DFT-PBEsol predicts that Y₃GaSe₂ in Immm has a computed band gap of 0.00 eV.
DFT-PBEsol predicts that MgMn2C in R3m has a bulk modulus of 93 GPa.
r2SCANh+SOC predicts that hafnium(II) chloride (HfCl₂) in Fmm2 (on the lattice of TiCl2) has a computed smallest direct gap of 2.253 eV.
DFT-r2SCAN predicts that Ba₂LaAu in Pmmn has an energy of formation of -0.30 eV/atom.
PET-OMat-S (machine-learned potential) predicts that MnAuAg in I4mm has an energy of formation of -0.02 eV/atom.
DFT-PBEsol predicts that Ti₈CoPd₃ in P4/mmm (+2% biaxial strain in the (110) plane) has a volume of 15.4 Å³/atom.
rVV10 predicts that WMo2VSe8 in P3m1 has a net moment of 0.08 μB/atom.
HSE06+D3 predicts that carbon dioxide phase I (remark: doubtful) has a hole mass (harmonic mean over directions) of 5.133 m_e.
MACE-MPA-0 (machine-learned potential) predicts that RhPt₆Ag₃ in P3m1 (remark: without LO-TO splitting) has a top optical phonon of 173 cm-1.
r2SCAN+D3(BJ) gives Sn₂TeSe₆ in P-31m a volume of 26.9 Å³/atom.
HISS gives CaFeIrGe2 in I-4m2 a computed band gap of 0.00 eV.
DFT (LDA) gives TaNiGa in Cmcm (-3% biaxial strain in the (010) plane) a density of states within about 0.2 eV of the Fermi level of 0.482 states/eV per atom.